First-principles data

Task: estimate the DFT-r2SCAN result for Sc4Nb2In3C3 (C2/c).
Answer: resistivity–mean free path product along the worst axis 89.5 ×10⁻¹⁶ Ω m²